Calculated properties

| crystal | symmetry | system | theory | remark | result |
|---|---|---|---|---|---|
| 1T-HfS2 | - | -3% isotropic strain within the (0001) plane | LDA | - | energy relative to the unstrained cell 22.20 meV/atom; mean in-plane stress, positive in tension -6.058 GPa |
| ilmenite-type LiNbO3 | - | -2.4% isotropic strain within the (0001) plane | PET-OMat-S (machine-learned potential) | - | energy relative to the unstrained cell 12.04 meV/atom; mean in-plane stress, positive in tension -7.184 GPa |
| Ba6GeN2Te | P-6m2, No. 187 | -0.5% isotropic strain within the (0001) plane | PBE | - | energy relative to the unstrained cell 0.372 meV/atom; mean in-plane stress, positive in tension -0.321 GPa |
| ordered NbW0.5Mo0.5S4 | P3m1, No. 156 | +3% isotropic strain within the (0001) plane | PBE+D3(BJ) | - | energy relative to the unstrained cell 24.46 meV/atom; mean in-plane stress, positive in tension 7.196 GPa |
| GaAl2Sb3 | I-4m2 | -1% uniaxial strain along [001] | MACE-MPA-0 (machine-learned potential) | - | energy relative to the unstrained cell 0.418 meV/atom; uniaxial stress, positive in tension -0.445 GPa |
| potassium platinum carbide (K2PtC2) | P-3m1, No. 164 | uniaxial ε_[11-20] = +3%, ε_⊥ = 0 | PBE | - | energy relative to the unstrained cell 2.491 meV/atom; uniaxial stress, positive in tension 1.055 GPa |
| stishovite (SiO2) | P42/mnm | +1.2% shear strain between [001] and [100] | PBE | - | energy relative to the unstrained cell 0.835 meV/atom; shear stress 2.747 GPa |
| Co2GeSi | P21 | +3% uniaxial strain along [100] | CHGNet 0.3.0 (machine-learned potential) | - | energy relative to the unstrained cell 1.904 meV/atom; uniaxial stress, positive in tension 1.597 GPa |
| ordered PbZr0.5Ti0.5O3 | Pmm2, No. 25 | biaxially strained by +1% in the (100) plane, cell otherwise fixed | LDA | - | energy relative to the unstrained cell 2.349 meV/atom; mean in-plane stress, positive in tension 2.740 GPa |
| ferroelectric LiTaO3 | R3c | +1.6% uniaxial strain along [0001] | r2SCAN+SOC | - | energy relative to the unstrained cell 1.976 meV/atom; uniaxial stress, positive in tension 3.783 GPa |
| ordered HgS0.5Se0.5 | P3m1, No. 156 | +1.2% isotropic strain within the (0001) plane | LDA | - | energy relative to the unstrained cell 1.849 meV/atom; mean in-plane stress, positive in tension 0.933 GPa |
| intermetallic MgAg2In | Fm-3m, No. 225 | uniaxial strain ∥ [111]: -4.5% | PBE+D3 | doubtful | energy relative to the unstrained cell 16.46 meV/atom |
| ClCsFRb | P4mm, No. 99 | uniaxial ε_[110] = +1.5%, ε_⊥ = 0 | PBE | - | energy relative to the unstrained cell 0.528 meV/atom; uniaxial stress, positive in tension 0.431 GPa |
| ZrP2S6 | Fdd2 | -1.2% biaxial strain in the (100) plane | PET-MAD-S 1.6 (machine-learned potential) | - | energy relative to the unstrained cell 0.966 meV/atom; mean in-plane stress, positive in tension -0.464 GPa |
| ordered Ge0.3Si0.7 | Imm2, No. 44 | +3% isotropic strain within the (001) plane | GFN1-xTB (tight binding) | - | energy relative to the unstrained cell 14.42 meV/atom; mean in-plane stress, positive in tension 3.263 GPa |
| scandium indium aluminum nitride (Sc2In3AlN6) | Pm, No. 6 | uniaxial strain ∥ [100]: -1% | SevenNet-l3i5 (machine-learned potential) | - | energy relative to the unstrained cell 0.892 meV/atom; uniaxial stress, positive in tension -2.407 GPa |